First-principles data

Crystal  Symmetry  Method  Result  experiment
HfTa2Fe9  R-3m  r2SCAN  site moments (Hf) -0.40 μB; site moments (Ta) -0.58 μB  -
C14H15ClCuN2O7  P-1  r2SCAN+rVV10  site moments (Cu) 0.64 μB; site moments (Cl) 0.08 μB  -
Co4Ni15Pt  P4/mmm  r2SCAN  site moments (Pt) 0.30 μB  -
EuAcCl4  C2/c  r2SCAN+rVV10  site moments (Eu) 6.91 μB  -
ZrVMn  Imma  r2SCAN  site moments (Zr) -0.45 μB; site moments (V) -1.51 μB; site moments (Mn) 2.88 μB  -
Fe3RhPd2  Cmmm  r2SCAN  site moments (Rh) 0.90 μB; site moments (Pd) 0.39 μB  -
CeS4Cl4  P-1  r2SCAN+rVV10  site moments (Ce) 0.49 μB  -
Cr2CoNi6  Fmmm  r2SCAN  site moments (Co) 1.79 μB  -
Li3NpAs2  P-3m1  r2SCAN  site moments (Np) 3.74 μB; site moments (As) -0.06 μB  -
MnNi3  I4/mmm  r2SCAN  site moments (Mn) 3.51 μB  MnNi3 (Cu3Au type, ordered, Pm-3m): ordered moment = 3.18 μB (for Mn, 298 K, neutron diffraction)
Na2FeTeO6  R3  r2SCAN+U  site moments (Fe) 3.41 μB  -
Fr3CeF6  C2/m  r2SCAN+U  site moments (Ce) 0.93 μB  -